Computed values

## MgZnO2 (Pmc21), interstitial Ar, an ordered alloy
HSE06 results
remark: the guest may have taken a host atom's site
d_NN(Ar–Mg) at q = +2: 2.57 Å